DFT-PBEsol gives TaV2N3 (space group R32) (remark: without LO-TO splitting) a maximum zone-center phonon frequency (no LO-TO splitting) of 680 cm^-1. DFT-PBEsol predicts that GaAlNAs (space group P-4m2) (on the lattice of GaAlNP) (remark: without LO-TO splitting) has a maximum zone-center phonon frequency (no LO-TO splitting) of 591 cm^-1. BEEF-vdW gives HfCo2Ga (space group Fm-3m) (-3% uniaxial strain along [111]) (remark: without LO-TO splitting) a maximum zone-center phonon frequency (no LO-TO splitting) of 239 cm^-1. DFT-PBEsol gives BaSrMgB2S6 (space group Cm) (-2% biaxial strain in the (100) plane) (remark: without LO-TO splitting) a maximum zone-center phonon frequency (no LO-TO splitting) of 872 cm^-1. DFT-PBEsol predicts that Zn2Si (space group Fm-3m) (+2% biaxial strain in the (001) plane, other dimensions held) (remark: without LO-TO splitting) has a maximum zone-center phonon frequency (no LO-TO splitting) of 232 cm^-1. PET-OMat-S (machine-learned potential) gives Pd2Si3 (space group P63/mmc) (remark: without LO-TO splitting) a maximum zone-center phonon frequency (no LO-TO splitting) of 323 cm^-1. DFT-r2SCAN predicts that Pb2Cd3S3Te2 (space group R3m) (remark: without LO-TO splitting) has a maximum zone-center phonon frequency (no LO-TO splitting) of 258 cm^-1. DFT-r2SCAN gives RuN2 (space group Pnnm) (at 6 GPa) (remark: without LO-TO splitting) a maximum zone-center phonon frequency (no LO-TO splitting) of 1034 cm^-1. DFT-r2SCAN predicts that CrB4 (space group Immm) (biaxial ε∥ = -0.8%, (001) plane) (remark: without LO-TO splitting) has a maximum zone-center phonon frequency (no LO-TO splitting) of 967 cm^-1. DFT-PBEsol gives Pb3Ta2O8 (space group R-3m) (remark: without LO-TO splitting) a maximum zone-center phonon frequency (no LO-TO splitting) of 875 cm^-1. DFT-PBEsol predicts that PbMgC2O6 (space group R-3) (remark: without LO-TO splitting) has a maximum zone-center phonon frequency (no LO-TO splitting) of 1424 cm^-1. rVV10 gives GeTe2 (space group I4/mmm) (lattice fixed to that of SnTe2) (remark: without LO-TO splitting) a maximum zone-center phonon frequency (no LO-TO splitting) of 166 cm^-1.